PBEsol gives an In-for-Ru substitution (site 1 of 2) in Ba4O10Ru3 in Cmce (substitution level 1/6) (remark: doubtful) a substitution energy of -0.18 eV.